Calculated properties

r2SCAN with HSE06 band edges gives the N_{O} defect in O8 V2 W1 (space group #8) (site 2a at 0.9 0 0.11) a ZPL position for hole capture by a center of charge -1 of 1.74 eV, a Franck–Condon relaxation energy on hole trapping by the -1 charge state of 0.87 eV, a mean phonon energy of the q → q + 1 hole-capture transition with q = -1 of 61 meV, a lower-bound Huang-Rhys factor for capture of a hole by the defect with charge -1 of 14.3, a crossing-point barrier for nonradiative multiphonon hole capture by the center in charge state -1 of 0.22 eV and a luminescence peak if a centre of charge -1 captures a hole radiatively of 0.87 eV.

DFT-r2SCAN predicts that Ca1 Zn2 (space group #74) has a formation enthalpy of -0.32 eV atom⁻¹. Experiment gives it a formation enthalpy of -22.5 kcal/mol, or -0.325 eV/atom (298 K).

r2SCAN with HSE06 band edges gives the v_{O} defect in La4 O7 Se3 Si2 (space group #141) (site 16h at 0 0.03 0.17) (remark: further charges may be stable) a charge-state transition level (2+/0) referenced to the VBM of 1.35 eV and a charge-state transition level (2+/0) under the CBM of 1.98 eV.

DFT-r2SCAN predicts that dibarium silicide (101) (space group #62) (outermost layer Ba, subsurface BaSi, from the bulk band edges) has an electron affinity (EA) of 1.72 eV.